subsurface C interstitial in N-terminated ε-TaN(10-11), C coverage of 1.2 atoms/nm², most favorable site 2.15 to 4.3 Å beneath the surface / BEEF-vdW on rescaled rev-vdW-DF2 geometries (remark: the same calculation in rev-vdW-DF2 missed its lab check on pure metals; metastable, as a structure with a displaced host atom lies lower) / E_abs (C reference: CH4(g) − 2 H2(g), exothermic if < 0) 5.26 eV / energy relative to the C adatom 3.45 eV
P absorbed interstitially beneath the Si-terminated (021) surface of C49 TiSi2, axes a < c < b, 1.2 P atoms/nm², most stable site up to 2.37 Å deep / BEEF-vdW on rescaled rev-vdW-DF2 geometries (remark: the same calculation in rev-vdW-DF2 missed its lab check on pure metals; the real surface would probably be partly covered by its own adatoms; a host atom moved far off its site; metastable, as a structure with a displaced host atom lies over 1 eV lower) / absorption energy of P relative to PH3(g) − 3/2 H2(g) (negative = exothermic) 2.60 eV / energy relative to the P adatom 3.78 eV
subsurface F (interstitial) at stepped Ir(211), F coverage of 1.4 atoms/nm², most favorable site 2.15 to 4.3 Å beneath the surface / r2SCAN+rVV10 on rescaled rev-vdW-DF2 geometries (remark: the same calculation in rev-vdW-DF2 missed its lab check on pure metals; metastable, as a structure with a displaced host atom lies over 1 eV lower) / F absorption energy relative to gas-phase HF − ½ H2 (negative = exothermic) 6.51 eV / energy relative to the F adatom 7.09 eV
interstitial H in the Ru(10-11) subsurface, H coverage of 1.5 atoms/nm², most favorable site 2.15 to 4.3 Å beneath the surface / r2SCAN+rVV10 on rescaled rev-vdW-DF2 geometries / dissolution energy of hydrogen (reference: 0.5 H2 gas, negative means exothermic) 0.27 eV